DFT results

Compound & System & Functional & Remark & Result \\
\hline
amorphous oxide of In and Zn in the atomic ratio 1:3 & O atom (bonded to 2 In and 2 Zn; 3.21 Å from the defect) at an O vacancy (charge 0; the missing O was bonded to 2 In and 1 Zn; nearest metals Zn at 1.2 Å, In at 1.9 Å, In at 2.1 Å, Zn at 3.2 Å and Zn at 3.4 Å) & LAK on r2SCAN geometries & such values missed their lab check; a learned potential made the glass & ¹⁷O NMR quadrupolar coupling parameter C_Q -3.02 MHz \\
amorphous oxide of In and Ga in the atomic ratio 1:2 & O atom (bonded to 2 In and 1 Ga at 1.84 to 2.28 Å), sample 6, generated by quenching, no defect introduced & LAK on r2SCAN geometries & such values missed their lab check; a learned potential made the glass & ¹⁷O NMR quadrupolar coupling parameter C_Q 4.63 MHz \\
amorphous In-Ga-Zn oxide (In:Ga:Zn = 2:1:3) & O atom (bonded to 2 In and 2 Zn; 2.97 Å from the defect) at an O vacancy holding two H (charge +2; as one H on metal and a hydroxyl; the missing O was bonded to 3 In and 1 Zn; nearest metals In at 2.1 Å, In at 2.1 Å, Zn at 2.5 Å, In at 2.6 Å and Zn at 3.2 Å) & r²SCAN & such values missed their lab check; a learned potential made the glass & ¹⁷O NMR quadrupolar coupling parameter C_Q -1.40 MHz; quadrupolar asymmetry parameter η$_{Q}$ 0.80 \\
amorphous oxide of Ga and Zn in the atomic ratio 5:1 & O atom (bonded to 2 Ga and 1 Zn; to 3 Ga and 1 Zn without the defect; 1.33 Å from the defect) at an O vacancy (charge +2; the missing O was bonded to 3 Ga and 1 Zn; nearest metals Ga at 1.9 Å, Ga at 2.3 Å, Zn at 2.5 Å, Ga at 2.8 Å and Ga at 3.0 Å) & LAK on r2SCAN geometries & such values missed their lab check; a learned potential made the glass; includes a lasting rearrangement of the glass & ¹⁷O NMR quadrupolar coupling parameter C_Q 4.57 MHz \\
amorphous In-Zn oxide (In:Zn = 1:2) & O atom (bonded to 2 In and 2 Zn at 1.93 to 2.23 Å) (the lower in coupling of 2 such), defect-free, quenched sample 7 & LAK on r2SCAN geometries & such values missed their lab check; a learned potential made the glass & ¹⁷O NMR quadrupolar coupling parameter C_Q -2.70 MHz \\
amorphous oxide with a metal composition of In:Ga:Zn = 2:3:1 & O atom (of a hydroxyl; neighbours Ga at 1.97 Å (which has 5 O), Ga at 1.97 Å (5 O); H at 0.974 Å; 0.97 Å from the defect) at interstitial H (charge +1; as a hydroxyl; nearest metals Ga at 2.4 Å, Ga at 2.5 Å, Ga at 2.9 Å, Ga at 2.9 Å and In at 3.4 Å) & r²SCAN & such values missed their lab check; a learned potential made the glass & ¹⁷O NMR quadrupolar coupling parameter C_Q -5.98 MHz; quadrupolar asymmetry parameter η$_{Q}$ 0.77 \\
amorphous oxide of Ga and Zn in the atomic ratio 1:1 & O atom (bonded to 1 Ga and 3 Zn; 3.48 Å from the defect) at interstitial H (charge -1; as H on metal; nearest metals Zn at 1.6 Å, Zn at 2.0 Å, Zn at 3.2 Å, Ga at 3.2 Å and Zn at 3.5 Å) & r²SCAN & such values missed their lab check; a learned potential made the glass; usually not the lowest form at this charge & ¹⁷O NMR quadrupolar coupling parameter C_Q -2.39 MHz; quadrupolar asymmetry parameter η$_{Q}$ 0.63 \\
amorphous oxide with a metal composition of In:Ga:Zn = 3:1:1 & O atom (bonded to 2 In and 2 Zn at 1.97 to 2.14 Å), sample 6, generated by quenching, no defect introduced & r2SCAN with semicore states & such values missed their lab check; a learned potential made the glass & ¹⁷O NMR quadrupolar coupling parameter C_Q 3.16 MHz \\
amorphous oxide of In and Zn in the atomic ratio 5:1 & O atom (bonded to 4 In at 2.15 to 2.26 Å), sample 6, generated by quenching, no defect introduced & LAK on r2SCAN geometries & such values missed their lab check; a learned potential made the glass & ¹⁷O NMR quadrupolar coupling parameter C_Q 2.23 MHz \\
amorphous In-Ga-Zn oxide (In:Ga:Zn = 1:2:1) & O atom (bonded to 2 Ga and 1 Zn at 1.85 to 2.07 Å), defect-free, quenched sample 6 & r2SCAN with semicore states & such values missed their lab check; a learned potential made the glass & ¹⁷O NMR quadrupolar coupling parameter C_Q 4.57 MHz \\
amorphous oxide of In and Ga in the atomic ratio 2:1 & O atom (bonded to 5 In; 3.02 Å from the defect) at interstitial H (charge -1; as a hydroxyl; nearest metals Ga at 2.6 Å, In at 2.7 Å, In at 2.7 Å, In at 2.8 Å and Ga at 3.0 Å) & HSE06 on r2SCAN geometries & such values missed their lab check; a learned potential made the glass; it may ionize in a larger cell; metals trap two of the electrons, and in HSE06 such forms are almost never as stable as charge +1 & ¹⁷O NMR quadrupolar coupling parameter C_Q 2.11 MHz \\
amorphous In-Zn oxide (In:Zn = 2:1) & O atom (bonded to 2 In and 2 Zn; 3.60 Å from the defect) at an O vacancy (charge +2; the missing O was bonded to 3 In and 1 Zn; nearest metals In at 2.3 Å, In at 2.5 Å, In at 2.6 Å, In at 2.8 Å and Zn at 2.9 Å) & r²SCAN & such values missed their lab check; a learned potential made the glass; includes a lasting rearrangement of the glass & ¹⁷O NMR quadrupolar coupling parameter C_Q -2.36 MHz; quadrupolar asymmetry parameter η$_{Q}$ 0.68 \\
amorphous In-Ga oxide (In:Ga = 1:5) & O atom (bonded to 1 In and 2 Ga at 1.84 to 2.33 Å), defect-free, quenched sample 3 & LAK on r2SCAN geometries & such values missed their lab check; a learned potential made the glass & ¹⁷O NMR quadrupolar coupling parameter C_Q 5.19 MHz \\
amorphous oxide of In and Zn in the atomic ratio 1:1 & O atom (bonded to 3 In and 1 Zn; 3.56 Å from the defect) at interstitial H (charge +1; as a hydroxyl; nearest metals In at 2.6 Å, In at 2.7 Å, In at 2.8 Å, Zn at 3.0 Å and In at 3.1 Å) & HSE06 on r2SCAN geometries & such values missed their lab check; a learned potential made the glass & ¹⁷O NMR quadrupolar coupling parameter C_Q -2.07 MHz \\
amorphous oxide with a metal composition of In:Ga:Zn = 1:4:1 & O atom (bonded to 1 In, 1 Ga and 1 Zn; 3.89 Å from the defect) at interstitial H (charge -1; as a hydroxyl; nearest metals Ga at 2.4 Å, Ga at 2.5 Å, Ga at 2.6 Å, Ga at 3.0 Å and In at 3.1 Å) & HSE06 on r2SCAN geometries & such values missed their lab check; a learned potential made the glass; metals trap two of the electrons, and in HSE06 such forms are almost never as stable as charge +1 & ¹⁷O NMR quadrupolar coupling parameter C_Q 5.04 MHz \\
amorphous oxide of Ga and Zn in the atomic ratio 2:1 & O atom (bonded to 2 Ga and 1 Zn at 1.83 to 1.99 Å) (the lower in coupling of 2 such), sample 4, generated by quenching, no defect introduced & LAK on r2SCAN geometries & such values missed their lab check; a learned potential made the glass & ¹⁷O NMR quadrupolar coupling parameter C_Q 4.28 MHz \\
amorphous oxide with a metal composition of In:Ga:Zn = 1:1:2 & O atom (bonded to 2 Ga and 1 Zn; 2.80 Å from the defect) at an O vacancy holding two H (charge +2; as one H on metal and a hydroxyl; the missing O was bonded to 1 Ga and 2 Zn; nearest metals Ga at 1.9 Å, Zn at 2.0 Å, Zn at 2.5 Å, Ga at 3.3 Å and Zn at 3.4 Å) & r²SCAN & such values missed their lab check; a learned potential made the glass & ¹⁷O NMR quadrupolar coupling parameter C_Q 5.22 MHz; quadrupolar asymmetry parameter η$_{Q}$ 0.18 \\
amorphous oxide with a metal composition of In:Ga:Zn = 3:2:1 & O atom (of a hydroxyl; neighbours Ga at 1.93 Å (which has 4 O), In at 2.33 Å (6 O), In at 2.60 Å (6 O); H at 0.973 Å; 0.97 Å from the defect) at interstitial H (charge +1; as a hydroxyl; nearest metals Ga at 2.4 Å, Zn at 2.7 Å, In at 2.7 Å, Ga at 2.8 Å and In at 3.2 Å) & LAK on r2SCAN geometries & such values missed their lab check; a learned potential made the glass & ¹⁷O NMR quadrupolar coupling parameter C_Q -6.16 MHz; quadrupolar asymmetry parameter η$_{Q}$ 0.70 \\
amorphous oxide of In and Zn in the atomic ratio 1:5 & O atom (bonded to 4 Zn at 1.92 to 2.18 Å), sample 5, generated by quenching, no defect introduced & r2SCAN with semicore states & such values missed their lab check; a learned potential made the glass & ¹⁷O NMR quadrupolar coupling parameter C_Q 5.07 MHz \\
amorphous In-Ga oxide (In:Ga = 3:1) & O atom (bonded to 2 In and 1 Ga; 3.03 Å from the defect) at interstitial H (charge -1; as H on metal; nearest metals Ga at 1.7 Å, In at 2.3 Å, Ga at 2.9 Å, Ga at 3.2 Å and In at 3.3 Å) & LAK on r2SCAN geometries & such values missed their lab check; a learned potential made the glass; usually not the lowest form at this charge & ¹⁷O NMR quadrupolar coupling parameter C_Q 2.92 MHz \\
amorphous oxide with a metal composition of In:Ga:Zn = 4:1:1 & O atom (bonded to 2 In and 1 Ga; 1.60 Å from the defect) at interstitial H (charge +1; as a hydroxyl; nearest metals In at 2.5 Å, In at 2.6 Å, In at 2.6 Å, In at 2.7 Å and Ga at 2.8 Å) & r²SCAN & such values missed their lab check; a learned potential made the glass & ¹⁷O NMR quadrupolar coupling parameter C_Q 2.61 MHz; quadrupolar asymmetry parameter η$_{Q}$ 0.86 \\
amorphous oxide with a metal composition of In:Ga:Zn = 2:1:2 & O atom (bonded to 3 In and 1 Ga; to 2 In and 1 Ga without the defect; 3.38 Å from the defect) at an O vacancy with one H 2.1 Å away (charge -1; as H on metal; the missing O was bonded to 3 In and 1 Zn; the metals nearest to the vacant site are Zn at 1.7 Å, In at 1.7 Å, In at 2.1 Å, In at 2.6 Å and Zn at 3.6 Å) & LAK on r2SCAN geometries & such values missed their lab check; a learned potential made the glass; it may ionize in a larger cell; metals trap two of the electrons, and in HSE06 such forms are almost never as stable as charge +1 & ¹⁷O NMR quadrupolar coupling parameter C_Q 2.50 MHz \\
amorphous oxide of Ga and Zn in the atomic ratio 1:2 & O atom (neighbours Ga at 1.83 Å (which has 4 O), Zn at 1.92 Å (3 O), Zn at 2.03 Å (4 O); 2.67 Å from the defect) at an O vacancy holding one H (charge -1; as H on metal; the missing O was bonded to 1 Ga and 3 Zn; nearest metals Zn at 1.3 Å, Ga at 1.7 Å, Zn at 2.0 Å, Zn at 2.1 Å and Zn at 3.2 Å) & LAK on r2SCAN geometries & such values missed their lab check; a learned potential made the glass; it may ionize in a larger cell; metals trap two of the electrons, and in HSE06 such forms are almost never as stable as charge +1 & ¹⁷O NMR quadrupolar coupling parameter C_Q 4.09 MHz; quadrupolar asymmetry parameter η$_{Q}$ 0.23 \\
amorphous oxide with a metal composition of In:Ga:Zn = 5:1:6 & O atom (bonded to 1 In and 3 Zn; 2.98 Å from the defect) at interstitial H (charge +1; as a hydroxyl; nearest metals Zn at 2.4 Å, In at 2.5 Å, In at 2.6 Å, In at 2.7 Å and In at 3.0 Å) & HSE06 on r2SCAN geometries & such values missed their lab check; a learned potential made the glass; the structure isn't a minimum in HSE06 & ¹⁷O NMR quadrupolar coupling parameter C_Q -1.24 MHz \\
amorphous oxide of Ga and Zn in the atomic ratio 1:5 & O atom (bonded to 4 Zn; 3.73 Å from the defect) at an O vacancy holding one H (charge +1; as H on metal; the missing O was bonded to 2 Ga and 1 Zn; nearest metals Ga at 1.9 Å, Ga at 2.0 Å, Zn at 2.6 Å, Zn at 3.0 Å and Zn at 3.4 Å) & LAK on r2SCAN geometries & such values missed their lab check; a learned potential made the glass; the sign means little, as η is near 1 & ¹⁷O NMR quadrupolar coupling parameter C_Q -2.44 MHz \\